Computed values

LiYHfZr (P3m1), neutral Li interstitial, 36-atom cell
functional: DFT (PBE)
remark: doubtful: the cells may differ in a second way, such as a distortion that only some of them made, so their differences needn't come from the stated change
N(E) within ~0.4 eV of EF: 1.023 states/eV per atom

ordered HfSe0.75Te1.25 (P3m1), P_{Se} defect (site 3 of 3), 11.1% P-doped
functional: DFT-LDA
N(E) within ~0.4 eV of EF: 0.254 states/eV per atom

ordered Hf0.5Ti0.5Te2 (P-3m1)
functional: PBE+D3(BJ)
N(E) within ~0.4 eV of EF: 0.385 states/eV per atom

W3VS8 (Pmm2), neutral W_{i} defect, 24-atom simulation cell
functional: rev-vdW-DF2
remark: doubtful: the cells may differ in a second way, such as a distortion that only some of them made, so their differences needn't come from the stated change
N(E) within ~0.4 eV of EF: 0.191 states/eV per atom

ordered Ta0.5Nb0.5C (P-6m2), neutral Ta_{i} defect, 32-atom simulation cell
functional: DFT (PBE)
N(E) within ~0.4 eV of EF: 0.384 states/eV per atom

Ni7Si4 (P-6m2), Al_{Si} defect (3-fold site), 25% Al-doped
functional: DFT (PBE)
remark: doubtful: the average over energy may be far from the value at the Fermi level itself, and can even change the other way
N(E) within ~0.4 eV of EF: 0.529 states/eV per atom

β-Ag2Te (P21/c)
functional: r2SCAN+D4
remark: doubtful
N(E) within ~0.4 eV of EF: 0.042 states/eV per atom

ordered W0.5Mo0.5N (P63/mmc), neutral Mo_{W} defect, 32-atom supercell, +0.75% in-plane biaxial strain, (0001)-oriented in the ordered crystal's frame
functional: AM05
N(E) within ~0.4 eV of EF: 0.427 states/eV per atom

TaMoSe2Te2 (P1)
functional: DFT (PBE)
remark: doubtful
N(E) within ~0.4 eV of EF: 0.512 states/eV per atom

Hf4NbC5 (I4/mmm), O_{C} defect (next to 5 Hf and 1 Nb), 10% O-doped
functional: SCAN
N(E) within ~0.4 eV of EF: 0.206 states/eV per atom

Ba2FeTaO6 (P4/mmm), neutral O vacancy (next to 2 Ta), 30-atom cell
functional: r2SCAN+rVV10
remark: not the ground state
N(E) within ~0.4 eV of EF: 0.150 states/eV per atom
DOS spin polarization near EF: -51.48 %
M_tot per cell: 12.01 μB
maximum local spin moment: 3.773 μB

hexagonal WC, Se_{C} defect, -3% (0001) epitaxial strain, dopant fraction 1/18
functional: DFT (PBEsol)
N(E) within ~0.4 eV of EF: 0.117 states/eV per atom